When an Au interstitial in cubic ordered Mg0.125Zn0.875Se (space group F-43m) (an ordered alloy) is calculated with hybrid DFT (HSE06), the distance from the Au atom to its nearest neighbour, Se (charge +1) is 2.39 Å and the distance from the Au atom to its nearest neighbour, Zn (charge 0) is 2.53 Å.